First-principles data

| compound | symmetry | method | result |
|---|---|---|---|
| C12H4F4Cl2O2 | P-1 | optPBE-vdW | ΔH_f -0.48 eV per atom |
| AgPS | #62 | HSE06 hybrid DFT | a 12.01 Å; unit-cell parameter b 3.537 Å; lattice parameter c 5.912 Å; calculated density 4.520 g/cm³; mean NN distance 2.186 Å; smallest first-neighbour distance of phosphorus 2.058 Å |
| ordered Hf0.5Zr0.5TiAs | #63 | r2SCAN meta-GGA | ΔH_f -1.06 eV per atom |
| Na3SbTe4 | Cmmm | DFT (PBEsol) | ΔH_f -0.46 eV per atom |